DFT results

When LaPdCu2Ga2 (space group Cmmm) is calculated with DFT (r2SCAN), the nearest neighbours (Cu–Ga) is 2.48 Å, the nearest neighbours (Pd–Ga) is 2.67 Å and the nearest neighbours (La–Ga) is 3.18 Å. When AgTa(AsO4)2 (space group P-3m1) is calculated with DFT (r2SCAN), the nearest neighbours (As–O) is 1.62 Å, the nearest neighbours (Ta–O) is 1.96 Å and the nearest neighbours (Ag–O) is 2.65 Å. We ran r2SCAN+rVV10 on CoRhSe₄ (space group P2/m) and found that its nearest neighbours (Co–Se) is 2.37 Å and its nearest neighbours (Rh–Se) is 2.47 Å. When Y₂ScZn₂ (space group Immm) is calculated with DFT (r2SCAN), the nearest neighbours (Zn–Zn) is 2.60 Å, the nearest neighbours (Sc–Zn) is 2.74 Å and the nearest neighbours (Y–Zn) is 3.05 Å.